Computed values

Ba2SrInN (P4/mmm, tetragonal) by DFT-PBEsol → c33 68.76 GPa, c44 23.49 GPa, ħω_p (directional average) 3.231 eV, unscreened plasma energy in the basal plane 3.080 eV, Drude plasma energy ħω_p along the c axis 3.512 eV, ⟨ρλ⟩ (orientational average) 16.43 10⁻¹⁶ Ω m²
HgIn4P4S (R3m, rhombohedral) by DFT-PBEsol → lowest zone-center optical phonon frequency (negative if imaginary) 24.45 1/cm
Cs2Na2HgAs2 (R-3m, rhombohedral) by r2SCAN+D3(BJ) → volume per atom 37.2 Å3/atom
SrLaPd2Sb2 (P-3m1, trigonal) by vdW-DF → bulk elastic modulus 59 GPa